First-principles data

Crystal, Case, Theory, Remark, Isotropic part of the ¹³⁹La hyperfine tensor [MHz], Anisotropic HF constant b of ¹³⁹La (defined by A∥ = a + 2b) [MHz]
hexagonal lanthana, "Cr_La center, charge -1, spin 2, about C1 symmetry, nucleus: La with 7 O at 2.34 to 2.80 Å, 4.03 Å from the atom with the most spin", r2SCAN on HSE06 geometries, hardly checked against measurements for such a metal; the isotropic part lacks core polarization, 1.95, 0.26